Within PBE0-D3(BJ)//ωB97X-D3(BJ), the gas-phase ligand exchange Ti(N(CH3)2)4 + Al(CH3)2Cl → Ti(N(CH3)2)3Cl + Al(N(CH3)2)(CH3)2 (remark: not checked against measurements) is found to have a reaction enthalpy at 298 K of -32.3 kJ/mol.

SiH2Cl2* scission to SiHCl2* + H* on Si-terminated RhSi (011) (MnP structure type, axis convention b < a < c) precovered by 8.8 Cl nm⁻² (1.58 nm² cell) was studied in rev-vdW-DF2 (remark: not checked against measurements; the layer rearranges into a higher form than its reference, and a lower one may exist; an adsorbed state may be short-lived), where its reaction energy (each species adsorbed separately) equals -0.41 eV.

A Si–Zr defect pair (Si_Hf–Zr_Hf) in monoclinic hafnium(IV) oxide (charge +1, spin 1/2, about C1 symmetry, nucleus: Hf with 7 O at 2.02 to 2.27 Å, 2.15 Å from the atom with the most spin) was studied in PBEsol on HSE06 geometries, where its net spin on the atom (in its Voronoi cell) equals -0.001 electrons.

Manganese substituting for yttrium in cubic Y₂O₃ (Y sublattice position coordinated by 6 O atoms, mean separation 2.28 Å, total spin magnetization 3 μB (charge state +1), 4 μB (charge state 0)) was studied in r²SCAN (remark: such values missed their lab check), where its emission width at 0 K (electron capture at charge +1) equals 0.56 eV.